First-principles data

DFT-r2SCAN predicts that Ga_Ge (4-fold site) in Au₄Sr₂Ge₃As (space group C222) (1 of 9 replaced) has a lattice parameter a of 6.356 angstrom, a b lattice parameter of 6.395 angstrom, a cell parameter along the c axis of 10.67 angstrom, an average distance from the dopant site to its 4 nearest neighbors of 2.658 angstrom and a volume change per atom of -0.080 %.

DFT-r2SCAN gives a neutral Al-on-Ti antisite (site 5 of 5) in TiAl (space group P3m1) (40-atom cell) a D(E) averaged from about 0.4 eV below to about 0.4 eV above E_F of 0.805 states/eV per atom.

HSE12s predicts that InCd₃Ir₂Sr₄ (space group Cm) has a theoretical bandgap of 0.0 eV.

HSE12s gives a (100) slab of ZnCoIr₂ (space group I4̄m2) (thickness t = 5.5 Å) a net magnetization of 0.7 μB per atom.

optB88-vdW gives Ru_Rh in A15 RhCr₃ (1 of 8 replaced) a D(E) averaged from about 0.4 eV below to about 0.4 eV above E_F of 1.459 states/eV per atom.

DFT-r2SCAN gives a (110) thin film of Al₅Ni (thickness ~8 Å, Ti replacing the outermost Al atoms) a D(E) averaged from about 0.2 eV below to about 0.2 eV above E_F of 0.625 states/eV per atom, a spin polarisation near the Fermi level of 3.92 % and a largest atomic spin magnetic moment of 0.576 μB.

WC gives a (110) slab of Ga₆ZnCa₂ (space group C2/m) (thickness t = 10.1 Å) (remark: doubtful: it includes the strain energy of another functional's geometry) a surface energy per unit area of 1.0 J/m².

DFT-HSE06 gives Sc₃Y₅P₈ (space group R3̄m) a theoretical bandgap of 0.0 eV.

DFT (LDA) gives NiRhY₃ (space group P2₁/m) a theoretical bandgap of 0.0 eV.

DFT-HSE06 gives a (112̄0) slab of Au₄LaBa (space group P6/mmm) (thickness t = 7.1 Å) (remark: doubtful) a D(E) averaged from about 0.2 eV below to about 0.2 eV above E_F of 0.362 states/eV per atom.

DFT-PBEsol predicts that Cu_Nb (site 2 of 2) in IrNb (space group Pmma) (1 of 12 replaced) has a D(E) averaged from about 0.4 eV below to about 0.4 eV above E_F of 0.776 states/eV per atom.

DFT-PBEsol predicts that Ag₂HPS₄ (space group P1) has a V/N of 19 Å^3/atom.

DFT-PBEsol predicts that BiSnTi₄N₂ (space group P6̄m2) has a heat of formation of -1.1 eV atom⁻¹.

DFT-HSE06 predicts that a neutral Al interstitial in ZrTa3Al2C2 (space group P3m1) (32-atom cell, from the pure elements) (remark: doubtful: it includes the strain energy of another functional's geometry) has an E_form of 1.4 eV.

DFT-r2SCAN gives a (100) slab of InCu₂Si (space group P2₁/m) (thickness t = 7.9 Å) an electron work function of 4.6 eV.

DFT-PBEsol predicts that a (111) slab of MnSb₂ (space group Pa3̄) (thickness t = 11.2 Å) has a D(E) averaged from about 0.4 eV below to about 0.4 eV above E_F of 0.685 states/eV per atom, a spin polarisation near the Fermi level of -30.37 % and a largest atomic spin magnetic moment of 3.360 μB.

DFT (LDA) gives neutral Y_Pd (13-fold site) in Pd₈YCaB₂ (space group P3̄1m) (36-atom simulation cell, with respect to the elemental phases) (remark: doubtful: it includes the strain energy of another functional's geometry) an E_form of 0.3 eV.

DFT (LDA) predicts that neutral V_Zn in AlZn₂Y₃Mg₃ (space group P31m) (27-atom simulation cell, with respect to the elemental phases) (remark: doubtful: it includes the strain energy of another functional's geometry) has an E_form of 1.8 eV.

AM05 predicts that Ni substituting for Hf in Hf2Si (space group I4/mcm) (25% Ni) has a D(E) averaged from about 0.4 eV below to about 0.4 eV above E_F of 0.705 states/eV per atom.

DFT-PBEsol gives Sn substituting for Si in Si2N2O (space group Cmc21) (1 in 16) (remark: doubtful: the cell isn't fully relaxed) a theoretical maximum gap around the Fermi energy of 3.882 eV and a theoretical E_gap (HOMO-LUMO) of 3.882 eV.

DFT-PBEsol predicts that a (110) thin film of CrMo (thickness ~10 Å, Ti replacing the outermost Cr atoms) has an average nearest-neighbour interatomic distance of 2.573 angstrom, a thickness d from the bottommost to the topmost atom of 8.619 angstrom and a substituent–host NN distance in the slab of 2.585 angstrom.

HISS+SOC predicts that the (110) surface of In2PBi (space group I-42d) (8.9 Å film) has a CBM depth below vacuum of 3.7 eV.

DFT-r2SCAN gives AuAg₇Ca₂P₄ (space group Pm) a density of 7.337 g/cm^3, an average nearest-neighbour interatomic distance of 2.604 angstrom, a lattice parameter a of 7.882 angstrom, a b lattice parameter of 4.160 angstrom, a cell parameter along the c axis of 7.979 angstrom and a β angle of the conventional unit cell of 90.37 degrees.

mBEEF predicts that SnInAgTe₄ (space group I4̄) has a theoretical maximum gap around the Fermi energy of 0.886 eV and a theoretical E_gap (HOMO-LUMO) of 0.886 eV.